First-principles data

[LAK on r²SCAN geometries] a-InGaZnO4 (cooling rate 3 K/ps), O atom (bonded to 2 Ga and 1 Zn at 1.82 to 1.99 Å), pristine, quenched model 7 (remark: such values missed their lab check; a learned potential made the glass): nuclear quadrupole coupling constant C_Q of ¹⁷O = 4.44 MHz
[LAK on r²SCAN geometries] amorphous InGaZnO_x (In/Ga/Zn molar ratio 2/1/3), O atom (neighbours Zn at 2.01 Å (which has 4 O), Zn at 2.04 Å (5 O), In at 2.12 Å (5 O), In at 2.15 Å (5 O); 2.12 Å from the defect) at an O vacancy (charge +2; the missing O was bonded to 1 In, 1 Ga and 2 Zn; nearest metals Zn at 1.8 Å, In at 2.1 Å, Zn at 2.5 Å, Ga at 2.7 Å and Zn at 3.1 Å) (remark: such values missed their lab check; a learned potential made the glass; includes a lasting rearrangement of the glass): nuclear quadrupole coupling constant C_Q of ¹⁷O = 3.36 MHz, EFG asymmetry parameter η = 0.54
[HSE06 on r²SCAN geometries] amorphous InGaZnO_x (In/Ga/Zn molar ratio 2/2/1), O atom (bonded to 1 In and 2 Ga; 3.17 Å from the defect) at interstitial H (charge -1; as a hydroxyl; nearest metals Ga at 2.5 Å, In at 2.7 Å, Ga at 3.2 Å, In at 3.2 Å and Ga at 3.5 Å) (remark: such values missed their lab check; a learned potential made the glass; it may ionize in a larger cell; metals trap two of the electrons, and in HSE06 such forms are almost never as stable as charge +1; includes a lasting rearrangement of the glass): nuclear quadrupole coupling constant C_Q of ¹⁷O = 5.79 MHz
[r2SCAN meta-GGA] amorphous InGaZnO_x (In/Ga/Zn molar ratio 3/1/2), O atom (bonded to 1 In and 2 Ga; 2.71 Å from the defect) at interstitial H (charge +1; as a hydroxyl; nearest metals Zn at 2.5 Å, Ga at 2.5 Å, In at 2.6 Å, In at 2.8 Å and In at 2.9 Å) (remark: such values missed their lab check; a learned potential made the glass): nuclear quadrupole coupling constant C_Q of ¹⁷O = 5.23 MHz, EFG asymmetry parameter η = 0.44
[HSE06 on r²SCAN geometries] amorphous InGaZnO_x (In/Ga/Zn molar ratio 1/3/2), O atom (bonded to 3 Ga; 3.56 Å from the defect) at an O vacancy holding one H (charge +1; as H on metal; the missing O was bonded to 2 Ga and 1 Zn; nearest metals Ga at 2.0 Å, Ga at 2.0 Å, Zn at 2.9 Å, Ga at 3.2 Å and Ga at 3.3 Å) (remark: such values missed their lab check; a learned potential made the glass): nuclear quadrupole coupling constant C_Q of ¹⁷O = 6.58 MHz
[LAK on r²SCAN geometries] a-InZnO (In:Zn = 5:1), O atom (bonded to 4 In; 2.85 Å from the defect) at interstitial H (charge -1; as a hydroxyl; nearest metals In at 2.4 Å, In at 2.6 Å, In at 2.6 Å, In at 2.9 Å and In at 3.0 Å) (remark: such values missed their lab check; a learned potential made the glass; it may ionize in a larger cell; metals trap two of the electrons, and in HSE06 such forms are almost never as stable as charge +1; includes a lasting rearrangement of the glass): nuclear quadrupole coupling constant C_Q of ¹⁷O = -2.41 MHz
[LAK on r²SCAN geometries] amorphous InGaZnO_x (In/Ga/Zn molar ratio 2/1/1), O atom (bonded to 3 In and 1 Zn; 3.14 Å from the defect) at interstitial H (charge +1; as a hydroxyl; nearest metals Zn at 2.4 Å, In at 2.6 Å, Zn at 2.6 Å, Ga at 2.7 Å and In at 2.8 Å) (remark: such values missed their lab check; a learned potential made the glass; includes a lasting rearrangement of the glass): nuclear quadrupole coupling constant C_Q of ¹⁷O = -2.05 MHz
[r2SCAN meta-GGA] a-GaZnO (Ga:Zn = 5:1), O atom (bonded to 2 Ga and 1 Zn; to 3 Ga and 1 Zn without the defect; 2.90 Å from the defect) at an O vacancy (charge 0; the missing O was bonded to 3 Ga; nearest metals Ga at 1.4 Å, Ga at 1.5 Å, Ga at 2.1 Å, Ga at 3.2 Å and Ga at 3.3 Å) (remark: such values missed their lab check; a learned potential made the glass): nuclear quadrupole coupling constant C_Q of ¹⁷O = 3.47 MHz, EFG asymmetry parameter η = 0.52